O_i near the a-HfO2/a-SiO2 interface, site in a-SiO2 at 4.0 Å from interface no. 1, bound to 2 O in the +2 state and to 3 Hf in the -2 state by HSE (remark: one site in one model; the defect moves or rebonds away from this site; not converged with the cell's size; its depth differs with its charge; this method missed its lab check) -> 0/-2 trap level above the valence band edge of amorphous HfO2 1.57 eV, conduction band minimum of amorphous HfO2 minus the (0/-2) charge transition level 3.98 eV, 0/-2 trap level above the valence band edge of amorphous SiO2 2.35 eV, conduction band minimum of amorphous SiO2 minus the (0/-2) charge transition level 5.12 eV
O_i near the a-HfO2/a-Al2O3 interface, site in a-Al2O3 at 5.1 Å from interface no. 2, bound to 2 O in the +2 state and to 3 Al in the -2 state by r²SCAN (remark: one site in one model; a metastable level in HSE06; the defect moves or rebonds away from this site; the same calculation in HSE06 missed its lab check) -> 0/-1 trap level above the valence band edge of amorphous HfO2 1.10 eV